PET-OMat-S (machine-learned potential) predicts that tetragonal ThBi2 (P4/nmm, tetragonal) has a lowest q = 0 optical phonon frequency ν_opt (minus sign if imaginary) of 38.09 cm-1.
DFT-PBE predicts that a 2D sheet of indium monotelluride has a lowest q = 0 optical phonon frequency ν_opt (minus sign if imaginary) of 28.94 cm-1.
DFT (LDA) gives a 2D sheet of Mo2Te3S (+1.2% in-plane biaxial strain) a lowest q = 0 optical phonon frequency ν_opt (minus sign if imaginary) of 86.68 cm-1.
Tersoff (force field) gives orthorhombic GeSi7 (Cmm2, orthorhombic) (at 4.5 gigapascals) a lowest q = 0 optical phonon frequency ν_opt (minus sign if imaginary) of 126.9 cm-1.